With rev-vdW-DF2, we obtain for SiCl3I on a NiSi(010) surface terminated by both Ni and Si atoms (indexed with b < a < c) a shortest I–Ni bond length between adsorbate and surface of 2.71 Å, a maximum Cl-Si bond length within the adsorbate of 2.05 Å and a d_Si–I of the adsorbed species of 2.50 Å.